DFT results

## low-density a-InGaZnO₄ (ρ = 5.24 g/cm³), Ga atom (bonded to 4 O; 3.28 Å from the defect) at interstitial H (charge +1; as a hydroxyl; nearest metals In at 2.6 Å, Zn at 2.7 Å, Zn at 2.7 Å, Zn at 2.7 Å and Ga at 3.3 Å)
r²SCAN results
remark: such values missed their lab check; a learned potential made the glass; the sign means little, as η is near 1
C_Q (e²qQ/h) of ⁷¹Ga: 7.8 MHz
electric field gradient asymmetry parameter: 0.92

## amorphous In-Ga-Zn oxide (In:Ga:Zn = 1:4:1), Ga atom (bonded to 5 O; 3.65 Å from the defect) at an O vacancy holding one H (charge -1; as H on metal; the missing O was bonded to 1 In and 2 Ga; nearest metals Ga at 1.5 Å, In at 1.6 Å, Ga at 2.3 Å, Ga at 3.3 Å and Zn at 3.6 Å)
r²SCAN results
remark: such values missed their lab check; a learned potential made the glass; metals trap two of the electrons, and in HSE06 such forms are almost never as stable as charge +1
C_Q (e²qQ/h) of ⁷¹Ga: 23.7 MHz
electric field gradient asymmetry parameter: 0.27